Computed values

Crystal & Symmetry & Case & Theory & Remark & Result \\
\hline
GaAsS3Se & P1 & - & SevenNet-l3i5 (machine-learned potential) & - & G$_{Hill}$ 8.71 GPa; Young's modulus (Voigt–Reuss–Hill average) 21.06 GPa; ν$_{VRH}$ 0.210; speed of sound (longitudinal, polycrystalline) 2.664 km/s; v$_{t}$ (polycrystal) 1.615 km/s; θ$_{D}$ from elastic constants 178.2 K \\
stannite Cu$_{2}$CdGeTe$_{4}$ & - & +1.6% uniaxial strain along [001] & ωB97X & - & computed band gap 4.67 eV \\
Na$_{2}$Pd$_{3}$O$_{4}$ & Immm & - & MACE-MPA-0 (machine-learned potential) & without LO-TO splitting & ω$_{max}$(Γ) 519 1/cm \\
BaSn$_{2}$O$_{3}$ & C2/c & +0.75% shear strain between [001] and [010] & DFT-r2SCAN & without LO-TO splitting & ω$_{max}$(Γ) 636 1/cm \\
In$_{3}$GaSe$_{2}$S$_{2}$ & Cm & at 6 GPa & rVV10 & - & V/N 22.1 A^3/atom \\
Sn2Si2Ge & Cm & - & DFT (LDA) & doubtful: it includes the strain energy of another functional's geometry & Sn$_{2}$Si$_{3}$–Sn$_{2}$Ge$_{3}$ mixing energy (C2/m endmembers as reference) 5.295 meV per atom \\
O1-NiO2 & P-3m1 & +1.6% uniaxial strain along [1-100], other dimensions held & M06-SX & - & computed band gap 3.00 eV \\
Au$_{5}$Pt$_{3}$ & P4/mmm & - & DFT-PBEsol & - & DOS near E$_{F}$ (about ±0.2 eV) 0.518 states/eV per atom; G$_{Hill}$ 39.14 GPa; Young's modulus (Voigt–Reuss–Hill average) 110.7 GPa; elastic stiffness constant C$_{11}$ 275.0 GPa; elastic stiffness constant C$_{12}$ 172.4 GPa; elastic stiffness constant C$_{13}$ 196.5 GPa \\
TiMoVCrC$_{2}$ & P4mm & - & DFT-PBEsol & - & DOS near E$_{F}$ (about ±0.2 eV) 0.463 states/eV per atom; G$_{Hill}$ 162.3 GPa; Young's modulus (Voigt–Reuss–Hill average) 404.6 GPa; elastic stiffness constant C$_{11}$ 483.4 GPa; elastic stiffness constant C$_{12}$ 203.3 GPa; elastic stiffness constant C$_{13}$ 133.6 GPa \\
Au$_{4}$CuIn & P3m1 & - & DFT-HSE06 & - & computed band gap 0.00 eV \\
TaVMo$_{2}$ & C2/m & - & SevenNet-0 (machine-learned potential) & - & K$_{0}$ 221 GPa \\
Y4SiGe3O14 & Pm & - & DFT-PBEsol & - & G$_{Hill}$ 51.89 GPa; Young's modulus (Voigt–Reuss–Hill average) 132.9 GPa; highest zone-center phonon frequency of the computed cell 944.6 1/cm; Y$_{2}$Si$_{2}$O$_{7}$–Y$_{2}$Ge$_{2}$O$_{7}$ mixing energy (P21/m endmembers as reference) 1.756 meV per atom; ν$_{VRH}$ 0.281; speed of sound (longitudinal, polycrystalline) 6.040 km/s \\